crystal & symmetry & method & result \\
\hline
K$_5$AuSb$_2$ & R$\bar{3}$m, #166 & r2SCAN+rVV10 & calculated direct band gap 1.49 eV; bandgap calculated with spin–orbit coupling (SOC) 1.18 eV \\
CsCdMnCl$_5$ & C2/c, #15 & HSE06 hybrid DFT & calculated direct band gap 4.45 eV \\